Computed values

| compound | case | theory | remark | result |
|---|---|---|---|---|
| H at an interstitial site near the interface between the MoS₂ monolayer and its amorphous SiO₂ overlayer | within amorphous SiO₂, 5.1 Å off interface 2, attached to 1 O in charge state q = +1, to 1 Si in charge state q = -1 | r²SCAN+rVV10 | one site in one model; a metastable level in HSE06; its depth differs with its charge; the same calculation in HSE06 missed its lab check | transition level above valence band of monolayer MoS2 (0/-1) 1.09 eV |
| H at an interstitial site near the interface between the MoS₂ monolayer and its amorphous Al₂O₃ overlayer | ML MoS₂, d = 0.4 Å from interface 2, coordinated by 1 O for q = +1 and by 1 Al for q = -1 | TASK | one site in one model; one charge is only metastable; its depth differs with its charge; the same calculation in HSE06 missed its lab check | transition level above valence band of monolayer MoS2 (+1/0) 3.25 eV |
| S at the O site near the interface of a-HfO₂ on ML MoS₂ | within a-HfO₂, 0.9 Å beyond interface 2, first shell of 3 Hf | HISS | one site in one model; a nearby site is lower; a lower state of another sort isn't counted; includes a wider rearrangement of the stack; the same calculation in HSE06 missed its lab check | transition level above valence band of monolayer MoS2 (+2/0) 1.64 eV |